DFT results

We ran RPBE ΔSCF on r²SCAN+rVV10 geometries on an N atom (bonded to 2 C, and to Ir of the surface) of intact adsorbed pyridine on adsorbate-free Ir (111) facet (θ = 0.98 nm⁻²) (remark: its lab check passed, but had no case like this) and found that its N 1s binding energy (referenced to the Fermi level, calibrated to one measured line) is 397.77 eV.
When dissociative ionization of gaseous CHF₂CN to CHF₂⁺ + CN + 2e⁻ by electron impact (parent molecule: difluoroacetonitrile) is calculated with PBE0-D3(BJ)//ωB97X-D3(BJ), the 0 K thermochemical limit for the reaction is 13.64 eV.
When an O atom (bonded to 1 In and 2 Ga; 2.74 Å from the defect) at an O vacancy (charge 0; the missing O was bonded to 2 In, 1 Ga and 1 Zn; nearest metals In at 1.5 Å, In at 1.7 Å, Ga at 2.3 Å, Zn at 2.9 Å and Ga at 3.4 Å) in amorphous In-Ga-Zn oxide (In:Ga:Zn = 3:1:2) is calculated with DFT (r2SCAN) (remark: not checked against measurements; a learned potential made the glass; includes a lasting rearrangement of the glass; with the core hole its sign may differ), the initial-state O 1s core-level shift (CLS) from the mean O binding energy in the defect-free film is 0.04 eV and the initial-state O 1s core-level binding energy shift relative to the same atom in the defect-free structure is -0.01 eV.
When the intermediate in the aqueous cleavage of the B-O bond of [B(OH)2F-OSiH3]⁻ (a cluster model of borosilicate glass) by water (3 further explicit waters, in pure water, dissociative path; at this point: with the bond broken and nothing in its place) is calculated with B3LYP-D4/C-PCM, the interatomic distance r(B-O) for the bond to the departing group is 3.429 Å.
We ran ωB97M-V//ωB97X-D3(BJ) on the gas-phase dissociative electron attachment e⁻ + AsCl2(NCO) → AsCl(NCO) + Cl⁻ (remark: not checked against measurements) and found that its 0 K thermochemical limit for the reaction is -0.41 eV.
We ran transition-state theory on r²SCAN+rVV10 on bis(ethylcyclopentadienyl)ruthenium adsorbed on a full inhibitor layer of acetic acid (bound by AcOH → C2H3O2* + ½ H2; 7.4 per nm²) on bare (110) face of tungsten (at a gas pressure of 10 Pa, in a 1.48 nm² simulation cell) (remark: not checked against measurements; with estimated vibrations) and found that its log10 of the fractional coverage of physisorbed or chemisorbed intact molecules in equilibrium with the gas at 250 °C, not counting reactions is -9.4.
When one HCl molecule in hydrogenated a-SiCN containing 39 atom % H (Si₃₆N₂₂C₂₈H₅₄ supercell) (guest stationary in the most stable position of one cell, its centre 2.37 Å from the nearest atom of the empty glass, nearest guest–host pair H–N at 2.00 Å) is calculated with r²SCAN+rVV10 (remark: the glass is a bond-switching model; for the intact gas, which may also react with the glass), the molecular Bader charge is -0.04 e, the length of the intramolecular bond (r_intra) is 1.326 Å, the largest single-atom displacement of the glass network is 0.24 Å and the ΔE_strain of the amorphous host is 0.09 eV.
We ran hybrid DFT (HSE06) on Se_Hf point defect in suspended monolayer 1T-HfSe₂ (remark: such sites, shapes and spins missed their lab check) and found that its spin magnetic moment per supercell, charge state 0 is 0.0 Bohr magnetons, its spin magnetic moment per supercell, charge state -1 is 1 Bohr magnetons and its spin magnetic moment per supercell, charge state -2 is 0.0 Bohr magnetons.
We ran HSE06 + Boltzmann transport with a constant mean free path on BaRhGe3 (I4mm) (r2SCAN structure) (remark: the same calculation in r2SCAN missed its lab check) and found that its apparent carrier conc. n_Hall at 295 K (from magnitude of avg. RH) is 5.12 ×10²² cm⁻³ and its Hall mobility at 295 K normalized to a 1 nm mean free path is 0.583 cm² V⁻¹ s⁻¹.
We ran r²SCAN+rVV10//rev-vdW-DF2 on adsorbed SiH₃OC(CH₃)(CHC(CH₃)(O)) on Rh(211) (remark: the same calculation in rev-vdW-DF2 missed its lab check; a lower, chelated state may have been missed; the slab's lower magnetic state isn't used) and found that its E_ads (negative if bound) is -2.83 eV and its E_form using CH₄, H₂O, SiH₄ and H₂ gases as references is 3.00 eV.
When a neutral In atom interacting with a neutral Ta atom in vacuum (lowest state found, impact parameter b = 0, vs. Ecm) is calculated with scalar-relativistic PBE0 (remark: not checked against measurements), the distance of closest approach at 300 eV is 0.975 Å, the distance of closest approach at 1000 eV is 0.734 Å and the distance of closest approach at 3000 eV is 0.540 Å.
When SiH3CH3 adsorbed on Si-terminated IrSi(011) (axes b < a < c) precovered with 3.2 (Cp) per nm² (A = 1.57 nm²) is calculated with optB88-vdW//rev-vdW-DF2 (remark: the same calculation in rev-vdW-DF2 missed its lab check on clean surfaces), the E_ads (negative if bound) is -0.42 eV.
We ran rev-vdW-DF2//r²SCAN+rVV10 on the reaction 1/2 Br2(g) → Br(surface) on Cu(100) slab, initially bare, with Br surface coverage of 11.8 atoms per square nanometre (cell area 1.01 nm²) (remark: r2SCAN+rVV10 missed its lab check; a rebuilt layer, which a real surface needn't reach) and found that its average ΔE of reaction over the coverage range from zero to the present coverage is -1.36 eV and its mean differential reaction energy over the coverage step from 7.9 per nm² to this coverage is -0.41 eV.
We ran r²SCAN+rVV10 on a Cr interstitial defect in cubic gallium antimonide (remark: a lower state may be missing) and found that its N_unpaired (q = +1) is 5 and its m_loc(Cr), q = +1, PAW-sphere projection is 3.71 Bohr magnetons.
When the gas-phase dissociation SnH3(tBu) → SnH3 + tBu is calculated with CCSD(T)//ωB97X-D3(BJ) (remark: not checked against measurements), the bond dissociation energy (BDE) at 0 K is 2.60 eV.
We ran HSE06 on r²SCAN geometries on an O atom (bonded to 1 In and 3 Zn; to 1 In and 2 Ga without the defect; 3.92 Å from the defect) at interstitial H (charge -1; as a hydroxyl; nearest metals Zn at 2.3 Å, Ga at 2.4 Å, Ga at 2.4 Å, In at 2.8 Å and In at 3.2 Å) in amorphous In-Ga-Zn oxide (In:Ga:Zn = 1:3:2) (remark: such values missed their lab check; a learned potential made the glass; metals trap two of the electrons, and in HSE06 such forms are almost never as stable as charge +1; includes a lasting rearrangement of the glass) and found that its ¹⁷O quadrupolar coupling constant C_Q is -4.71 MHz.
When an H atom (of a hydroxyl; nearest O at 0.972 and 2.15 Å; its O has Ga at 1.95 Å (which has 4 O), Zn at 2.19 Å (4 O), In at 2.39 Å (6 O)) at interstitial H (charge -1; as a hydroxyl; nearest metals In at 2.5 Å, Ga at 2.5 Å, Ga at 2.6 Å, Zn at 2.6 Å and In at 3.1 Å) in amorphous InGaZnO4 of low density (5.53 g/cm³) is calculated with DFT (r2SCAN) (remark: such values missed their lab check, which had only other elements; a learned potential made the glass; metals trap two of the electrons, and in HSE06 such forms are almost never as stable as charge +1; includes a lasting rearrangement of the glass), the ²H quadrupole coupling constant C_Q is 0.277 MHz and the electric-field-gradient (EFG) asymmetry η is 0.03.
We ran scalar-relativistic CCSD(T) on an isolated pair of neutral Li and Tl atoms (lowest electronic state found, relative to the separate atoms) (remark: not checked against measurements) and found that its potential energy of interaction with the atoms 0.3 Å apart is 1610.2 eV, its potential energy of interaction with the atoms 0.35 Å apart is 1108.7 eV, its potential energy of interaction with the atoms 0.4 Å apart is 782.6 eV, its potential energy of interaction with the atoms 0.45 Å apart is 566.0 eV, its potential energy of interaction with the atoms 0.5 Å apart is 419.3 eV and its potential energy of interaction with the atoms 0.6 Å apart is 245.4 eV.
We ran HSE06 ΔSCF on r²SCAN+rVV10 geometries on a C atom (bonded to 3 H and C) of intact adsorbed BuNH2 on amorphous Si₃N₄ bearing 4.3 NH₂ groups and 4.3 NH groups per square nanometer (θ = 0.86 nm⁻²) (remark: its lab check passed, but had no case like this; one small patch, and a learned potential made the glass; the surface is metastable, as it has a lower form; a bond of the surface opens) and found that its C 1s BE (vs. E_vac of the adsorbate-free surface, one-point calibration to experiment) is 290.11 eV.
When a C atom (bonded to 3 H and C; the lower in binding energy of 2 such) of intact adsorbed iPrOH on am-HfO₂ with a surface OH concentration of 6.7 per nm² (θ = 0.84 nm⁻²) is calculated with r²SCAN ΔSCF on r²SCAN+rVV10 geometries (remark: its lab check passed, but had no case like this; one small patch, and a learned potential made the glass), the C 1s BE (vs. E_vac of the adsorbate-free surface, one-point calibration to experiment) is 289.55 eV.
We ran DD-RSH-CAM on a N dopant on an O site in wurtzite beryllia (P6₃mc, #186) and found that its nearest-neighbour distance dNN of N (neighbour: O), charge +5 is 1.38 Å, its displacement of N from the lattice site in charge state +5 is 1.70 Å, its nearest-neighbour distance dNN of N (neighbour: O), charge +4 is 1.29 Å, its displacement of N from the lattice site in charge state +4 is 1.64 Å, its nearest-neighbour distance dNN of N (neighbour: O), charge +3 is 1.25 Å and its displacement of N from the lattice site in charge state +3 is 1.32 Å.
We ran r²SCAN+rVV10 on the reaction Si-C + H2 → Si-H + H-C of one molecule with one Si-C bond in hydrogenated amorphous silicon carbide (SiC:H) with 42% H (modelled as Si40C44H60) (at one 1.94 Å bond picked for a low transition state, with the attacked Si bonded to 3 C and 1 Si, and the leaving C to 1 H and 3 Si at angles of 105°, 111° and 112° to the bond) (remark: this method missed its lab check on reaction energies; the glass is a bond-switching model) and found that its overall reaction energy from the free gas molecule and guest-free glass to the product (negative if downhill) is -0.17 eV.
When Mg on Hf's site in HfZrO4 (Pc) (polar orthorhombic phase, Hf and Zr in alternate (001) planes, charge -1, spin 1/2, about C1 symmetry, nucleus: O with 2 Hf at 2.03 to 2.21 Å and 1 Zr at 2.17 Å, 2.6 Å from the atom with the most spin) is calculated with DD-PBE0 on HSE06 geometries, the isotropic part of the ¹⁷O hyperfine tensor is -12.9 MHz, the axial component of the ¹⁷O hyperfine tensor, (A∥ − A_iso)/2 is -13.2 MHz, the ¹⁷O quadrupole coupling constant is 1.88 MHz and the N↑ − N↓ in the atom's Voronoi cell is 0.075 electrons.
When antimony-doped Si₃Ge (P-4m2) containing 7.5×10²⁰ cm⁻³ of substitutional Sb_Si (2.08% of that sublattice) (ordered alloy, periodic array of neutral dopants, site beside 2 Si and 2 Ge, at the undoped r2SCAN lattice, site symmetry mm2, no spin-orbit coupling) is calculated with TASK on r²SCAN geometries (remark: not checked against measurements; another form is close in energy, and other methods may prefer it; the sampled k-points may miss some valleys), the height of the Fermi level above the conduction band bottom in the undoped crystal with the same free-electron density and a uniform neutralising background is 0.466 eV.